{"formula": "Dy5Si3O12N", "sg": "P63/m", "xc": "DFT-PBEsol", "remark": "4f moments left out", "net magnetic moment μ [μ_B/atom]": 0.00}
{"formula": "Ba(N3)2", "sg": "Fddd", "xc": "hybrid DFT (HSE06)", "net magnetic moment μ [μ_B/atom]": 0.00}